DFT results

rodolicoite (iron phosphate); DFT-PBE (remark: not the ground state); ΔE_f -1.85 eV atom⁻¹; vs observed: formation enthalpy -1267 kJ/mol, or -2.189 eV/atom (α, 298 K)
ScY3O6 (No. 146); DFT-PBE; ΔE_f -3.52 eV atom⁻¹
ReWPb2O6 (No. 225); DFT-PBE (remark: doubtful: it includes the strain energy of another functional's geometry); ΔE_f -1.33 eV atom⁻¹
AlGaInP3 (No. 156); DFT (LDA) (remark: doubtful: it includes the strain energy of another functional's geometry); ΔE_f -0.37 eV atom⁻¹
Bi3As5O12 (No. 1); PBEsol+D3 (remark: doubtful: it includes the strain energy of another functional's geometry); ΔE_f -1.21 eV atom⁻¹
CsKPb2Cl6 (P4/mmm); PET-OMat-S+D3(BJ) (machine-learned potential); ΔE_f -1.72 eV atom⁻¹
GaIn3Te2Se2 (No. 156); r2SCAN+D3(BJ) (remark: doubtful: it includes the strain energy of another functional's geometry); ΔE_f -0.53 eV atom⁻¹
NiGe2 (P-3m1); DFT-PBEsol; ΔE_f -0.09 eV atom⁻¹
SbB2P3 (No. 63); rev-vdW-DF2; ΔE_f 0.27 eV atom⁻¹
WTi5C3 (No. 8); PW91 (remark: doubtful: it includes the strain energy of another functional's geometry); ΔE_f -0.60 eV atom⁻¹
Al2AsP (No. 160); PBE+D3(BJ); ΔE_f -0.49 eV atom⁻¹
BeMgO2 (P3m1); AM05; ΔE_f -2.51 eV atom⁻¹